With r²SCAN+rVV10, we obtain for SiCl4 on unpassivated ZrN(100) (coverage 0.73 per nm², intact) (remark: partly dissociated, with a bond stretched by over 18%; at best metastable, as a reacted form is lower in r2SCAN+rVV10) a shortest bond from adsorbate Si to surface Zr of 3.10 Å, a shortest bond from adsorbate Cl to surface Zr of 2.60 Å and a largest change in Si-Cl bond length on adsorption of 0.542 Å.